formula; symmetry; system; method; remark; result; expt.
trigonal AlBN2; P3m1; biaxially strained by -2% in the (0001) plane; PBEsol; -; frequency of the lowest Γ-point optical mode (negative values denote imaginary frequencies) 146.8 cm^-1; -
hexagonal SrIn2As2; P63/mmc; under uniaxial strain of -2.4% in the [11-20] direction; r²SCAN; -; frequency of the lowest Γ-point optical mode (negative values denote imaginary frequencies) 32.87 cm^-1; -
tetragonal BiCuSeO; P4/nmm; -3% biaxial (110) strain at constant perpendicular cell length; PBEsol; -; frequency of the lowest Γ-point optical mode (negative values denote imaginary frequencies) 63.81 cm^-1; -
HfTi2TaO8; Imm2; -; MACE-MPA-0 (machine-learned potential); -; frequency of the lowest Γ-point optical mode (negative values denote imaginary frequencies) 49.81 cm^-1; -
titanium diselenide; -; 2D sheet, ε_biax = +1.5% in plane; r²SCAN; -; frequency of the lowest Γ-point optical mode (negative values denote imaginary frequencies) 116.1 cm^-1; -
monoclinic InGa2AlSb4; Pm; -; LDA; -; frequency of the lowest Γ-point optical mode (negative values denote imaginary frequencies) 33.06 cm^-1; -
Si5Ge3; P-43m; -; SevenNet-0 (machine-learned potential); -; frequency of the lowest Γ-point optical mode (negative values denote imaginary frequencies) 118.0 cm^-1; -
NiAs-type titanium arsenide; -; biaxially strained by +1.6% in the (0001) plane; PET-MAD-S 1.6 (machine-learned potential); -; frequency of the lowest Γ-point optical mode (negative values denote imaginary frequencies) 185.6 cm^-1; -
rhombohedral Al5NAs4; R3m; -; PBEsol; -; frequency of the lowest Γ-point optical mode (negative values denote imaginary frequencies) 47.27 cm^-1; -
Na2MgZn; P63/mmc; on the lattice of Na2MgCd; PET-MAD-S 1.6 (machine-learned potential); -; frequency of the lowest Γ-point optical mode (negative values denote imaginary frequencies) 49.33 cm^-1; -
orthorhombic CrMoO6; Pmm2; -; SevenNet-l3i5 (machine-learned potential); doubtful: it relaxed to a cell whose proportions differ from the given one's by over 8%; frequency of the lowest Γ-point optical mode (negative values denote imaginary frequencies) -390.5 cm^-1; -
GeSnS2Se2; -; 2D sheet, ε_biax = -2.4% in plane; PET-OMAD-S (machine-learned potential); -; frequency of the lowest Γ-point optical mode (negative values denote imaginary frequencies) 75.24 cm^-1; -
hexagonal HfTaN2; P-6m2; external pressure of 4 GPa; SevenNet-0 (machine-learned potential); -; frequency of the lowest Γ-point optical mode (negative values denote imaginary frequencies) 101.6 cm^-1; -
hexagonal ordered Si0.5Ge0.5; P-6m2; biaxially strained by -0.5% in the (10-10) plane; MACE-MPA-0 (machine-learned potential); -; frequency of the lowest Γ-point optical mode (negative values denote imaginary frequencies) 92.48 cm^-1; -
orthorhombic ordered Ge0.125Si0.875; Pmm2; -; Tersoff (force field); -; frequency of the lowest Γ-point optical mode (negative values denote imaginary frequencies) 137.0 cm^-1; -
tetragonal indium monotelluride; I4/mcm; -; PBEsol; -; frequency of the lowest Γ-point optical mode (negative values denote imaginary frequencies) -39.88 cm^-1; -
rhombohedral KLaO2; R-3m; biaxially strained by +3.6% in the (10-10) plane; PET-OMat-S+D3(BJ) (machine-learned potential); -; frequency of the lowest Γ-point optical mode (negative values denote imaginary frequencies) 70.57 cm^-1; -
Sn11Si; Cm; -; PET-OMat-S (machine-learned potential); -; frequency of the lowest Γ-point optical mode (negative values denote imaginary frequencies) 23.84 cm^-1; -
cubic CoNiAl2; Fm-3m; -; EAM (force field); -; frequency of the lowest Γ-point optical mode (negative values denote imaginary frequencies) 167.4 cm^-1; -
cubic ordered Si0.125Ge0.875; P-43m; biaxially strained by -2% in the (110) plane; PBEsol; -; frequency of the lowest Γ-point optical mode (negative values denote imaginary frequencies) 64.56 cm^-1; -
α-gallium nitride; -; -; PBE; -; "frequency of the lowest Γ-point optical mode (negative values denote imaginary frequencies) 137.4 cm^-1; average high-frequency dielectric constant 5.980; orientationally averaged refractive index in the long-wavelength limit 2.445"; electronic permittivity = 5.2 (wurtzite, averaged over three Cartesian directions), refractive index = 2.33 (wurtzite, visible range)
rhombohedral MgTl2As2; R-3m; -; PBE+D3(BJ); doubtful; frequency of the lowest Γ-point optical mode (negative values denote imaginary frequencies) 34.72 cm^-1; -
rhombohedral Cr3In2; R-3m; -; PET-OMat-S (machine-learned potential); -; frequency of the lowest Γ-point optical mode (negative values denote imaginary frequencies) 77.87 cm^-1; -
rhombohedral antimony; -; +6.75% [0001]/[1-100] shear strain; PBEsol; -; frequency of the lowest Γ-point optical mode (negative values denote imaginary frequencies) 61.85 cm^-1; -
tetragonal WGeSi; I4mm; biaxially strained by -0.75% in the (001) plane; SevenNet-l3i5 (machine-learned potential); -; frequency of the lowest Γ-point optical mode (negative values denote imaginary frequencies) 162.3 cm^-1; -
tetragonal Na6O2BrI; P4/mmm; -; SevenNet-0 (machine-learned potential); -; frequency of the lowest Γ-point optical mode (negative values denote imaginary frequencies) 66.20 cm^-1; -
SnZnTe2; -; 2D sheet, ε_biax = +1.5% in plane; PBEsol; -; frequency of the lowest Γ-point optical mode (negative values denote imaginary frequencies) 25.75 cm^-1; -
monoclinic ordered Cd0.25Mg0.75O; Cm; -; SevenNet-0 (machine-learned potential); -; frequency of the lowest Γ-point optical mode (negative values denote imaginary frequencies) 90.94 cm^-1; -
TaTe2; P63/mmc; -; LDA; -; frequency of the lowest Γ-point optical mode (negative values denote imaginary frequencies) 28.54 cm^-1; -
rhombohedral ordered Ga0.5Al0.5Sb; R3m; +2% biaxial (0001) strain at constant perpendicular cell length; LDA; -; frequency of the lowest Γ-point optical mode (negative values denote imaginary frequencies) 48.37 cm^-1; -
rhombohedral Li2SbVO6; R-3; -; vdW-DF-C09; -; frequency of the lowest Γ-point optical mode (negative values denote imaginary frequencies) 141.5 cm^-1; -
cubic rubidium lead bromide; Pm-3m; in the RbCdBr3 lattice; PBEsol; -; frequency of the lowest Γ-point optical mode (negative values denote imaginary frequencies) -31.65 cm^-1; -